Calculated properties

compound & system & method & remark & thermodynamic threshold energy at 0 K [eV] \\
\hline
gas-phase dissociative electron attachment e⁻ + GeCl3(StBu) → GeCl2(StBu) + Cl⁻ & - & ωB97M-V//ωB97X-D3(BJ) & not checked against measurements & 0.20 \\
AlH₂⁻ + CF₃ channel of dissociative attachment to AlH₂(CF₃) in the gas phase & - & r2SCAN-D4//ωB97X-D3(BJ) & not checked against measurements & 2.16 \\
gas-phase ion-pair formation e⁻ + Nb(NtBu)F2 → Nb(NtBu)F⁺ + F⁻ + e⁻ & - & B2GP-PLYP-D3(BJ)//ωB97X-D3(BJ) & not checked against measurements & 9.81 \\
gas-phase dissociative ionization e⁻ + GaMe2(NH2) → GaMe(NH2)⁺ + CH3 + 2 e⁻ & - & B2GP-PLYP-D3(BJ)//ωB97X-D3(BJ) & not checked against measurements & 9.47 \\
dipolar dissociation (DD) channel e⁻ + WFCl₅ → Cl⁻ + [WFCl₄]⁺ + e⁻ (gas phase) & - & PBE0-D3(BJ)//ωB97X-D3(BJ) & not checked against measurements & 7.35 \\
dipolar dissociation (DD) channel e⁻ + BHF → H⁻ + [BF]⁺ + e⁻ (gas phase) & - & r2SCAN-D4//ωB97X-D3(BJ) & not checked against measurements & 12.38 \\
gas-phase dissociative ionization e⁻ + HfF2(NMe2) → HfF(NMe2) + F⁺ + 2 e⁻ & - & CCSD(T)//ωB97X-D3(BJ) & not checked against measurements & 23.95 \\
gas-phase dissociative electron attachment e⁻ + GeMe2Et → GeMeEt⁻ + CH3 & - & B2GP-PLYP-D3(BJ)//ωB97X-D3(BJ) & not checked against measurements & 1.50 \\
NSi₂H₆⁻ formation from BCl₂(NSi₂H₆) by gas-phase DEA with loss of neutral BCl₂ & - & r2SCAN-D4//ωB97X-D3(BJ) & not checked against measurements & 2.56 \\
gas-phase dissociative ionization e⁻ + PH2(OSiMe3) → PH2⁺ + OSiMe3 + 2 e⁻ & - & PBE0-D3(BJ)//ωB97X-D3(BJ) & not checked against measurements & 13.79 \\
the gas-phase dissociative electron attachment e⁻ + Se(NH2)2 → Se(NH2)⁻ + NH2 & - & ωB97M-V//ωB97X-D3(BJ) & not checked against measurements & 0.98 \\
the gas-phase ion-pair formation e⁻ + InCl3(PH3) → InCl3⁻ + PH3⁺ + e⁻ & - & B2GP-PLYP-D3(BJ)//ωB97X-D3(BJ) & not checked against measurements & 8.04 \\
the gas-phase dissociative ionization e⁻ + Rh(OMe)2 → Rh(OMe)⁺ (rearranged) + OCH3 + 2 e⁻ & - & B2GP-PLYP-D3(BJ)//ωB97X-D3(BJ) & not checked against measurements & 10.08 \\
ionizing collision of an electron with a free TeS molecule yielding Te + S⁺ + 2e & - & r2SCAN-D4//ωB97X-D3(BJ) & not checked against measurements & 13.90 \\
ion-pair process e⁻ + BH₂(NH₃) → [BH₂]⁻ + [NH₃]⁺ + e⁻ (gas phase) & - & ωB97M-V//ωB97X-D3(BJ) & not checked against measurements; a ground state's spin is unsure & 11.15 \\
dissociative ionization of gaseous MgF(NH₂) into Mg(NH₂) + F⁺ + 2 e⁻ by electron impact & - & PBE0-D3(BJ)//ωB97X-D3(BJ) & not checked against measurements & 23.26 \\
gas-phase dissociative ionization e⁻ + ZrPhCl3 → ZrCl3⁺ + Ph + 2 e⁻ & - & r2SCAN-D4//ωB97X-D3(BJ) & not checked against measurements & 11.03 \\
dissociative ionization of gaseous SnF(NH₂)₂ into Sn(NH₂)₂ + F⁺ + 2 e⁻ by electron impact & - & PBE0-D3(BJ)//ωB97X-D3(BJ) & not checked against measurements & 20.58 \\
gas-phase dissociative electron attachment e⁻ + AlMe(AsH3) → Al(AsH3)⁻ + CH3 & - & PBE0-D3(BJ)//ωB97X-D3(BJ) & not checked against measurements & 2.10 \\
gas-phase dissociative electron attachment e⁻ + Rh(hfac)(CO) → Rh(CO)⁻ + hfac & hfac: hexafluoroacetylacetonato & B2GP-PLYP-D3(BJ)//ωB97X-D3(BJ) & not checked against measurements & 2.19 \\
dissociative ionization of gaseous RuI₂(CO) into RuI(CO) + I⁺ + 2 e⁻ by electron impact & - & CCSD(T)//ωB97X-D3(BJ) & not checked against measurements; includes a large, rough spin-orbit shift; a ground state's spin is unsure & 12.64 \\
the gas-phase ion-pair formation e⁻ + NEtMe2 → CH2NMe2⁺ + CH3⁻ + e⁻ & parent molecule: ethyldimethylamine & r2SCAN-D4//ωB97X-D3(BJ) & not checked against measurements & 8.86 \\
OH⁻ formation from SiH₂(OH)₂ by gas-phase DEA with loss of neutral SiH₂(OH) & - & r2SCAN-D4//ωB97X-D3(BJ) & not checked against measurements & 3.74 \\
gas-phase dipolar dissociation e⁻ + Mo(PF₃) → Mo⁺ + PF₃⁻ + e⁻ & - & r2SCAN-D4//ωB97X-D3(BJ) & not checked against measurements; a ground state's spin is unsure & 7.83 \\